Computed values

## ScSbS (P4/nmm), at the lattice parameters of ScAsS
LDA results
calculated E_gap: 0.00 eV

## GaIn₂P₃ (Immm)
r2SCAN-L results
calculated E_gap: 0.00 eV

## SbGa₃N₂P₂ (P3m1)
WC results
calculated E_gap: 0.00 eV

## BiYS (P4/nmm)
rev-vdW-DF2 results
calculated E_gap: 0.00 eV

## ZnPbMg₂Te₄ (Pm), ε_[100] = +1%, uniaxial
HSE06 results
calculated E_gap: 1.24 eV

## Sn₄Pd₃Co (P3̄m1), at the lattice parameters of CoCu₃Sn₄
r2SCAN+rVV10 results
calculated E_gap: 0.00 eV

## CoCaF₅ (Immm)
HSE06 results
calculated E_gap: 4.40 eV

## CS₂ (Pnma)
HSE06+D3 results
calculated E_gap: 4.17 eV